Computed values

[PBEsol+DMFT at 1200 K, paramagnetic] YCr(BO3)2 [R-3], double counting: following, kelvin: 1200: DMFT long-time local moment along one axis in the paramagnetic state, maximum over sites = 3.0 μB, maximum root-mean-square z component of the instantaneous local moment in DMFT = 3.10 μB
[PBEsol+DMFT at 600 K, paramagnetic] orthorhombic Fe3O4 [Imma], double counting: following, kelvin: 600: DMFT long-time local moment along one axis in the paramagnetic state, maximum over sites = 4.7 μB, maximum root-mean-square z component of the instantaneous local moment in DMFT = 4.77 μB
[PBEsol+DMFT at 600 K, paramagnetic] Fe4O5 [C2/m], double counting: following, kelvin: 600: DMFT long-time local moment along one axis in the paramagnetic state, maximum over sites = 4.8 μB
[PBEsol+DMFT at 600 K, paramagnetic] tetragonal BaSrCuHgO4 [P4mm], double counting: following, kelvin: 600: DMFT long-time local moment along one axis in the paramagnetic state, maximum over sites = 0.3 μB, maximum root-mean-square z component of the instantaneous local moment in DMFT = 0.82 μB
[PBEsol+DMFT at 600 K, paramagnetic] tetragonal CaCrCl4 [I4/mcm], double counting: following, kelvin: 600: DMFT long-time local moment along one axis in the paramagnetic state, maximum over sites = 4.0 μB
[PBEsol+DMFT at 600 K with J = 1.4 eV, paramagnetic] tetragonal SrCoF4 [I41/a], j: 1.4, double counting: following, kelvin: 600: DMFT long-time local moment along one axis in the paramagnetic state, maximum over sites = 2.9 μB, maximum root-mean-square z component of the instantaneous local moment in DMFT = 2.95 μB
[PBEsol+DMFT at 600 K with U = 7 eV, paramagnetic] rhombohedral GaCr(BO3)2 [R-3], u: 7.0, double counting: following, kelvin: 600: DMFT long-time local moment along one axis in the paramagnetic state, maximum over sites = 3.0 μB, maximum root-mean-square z component of the instantaneous local moment in DMFT = 3.10 μB
[PBEsol+DMFT at 600 K, paramagnetic] SrCrCl4 [I4/mcm], double counting: following, kelvin: 600: DMFT long-time local moment along one axis in the paramagnetic state, maximum over sites = 4.0 μB, maximum root-mean-square z component of the instantaneous local moment in DMFT = 4.03 μB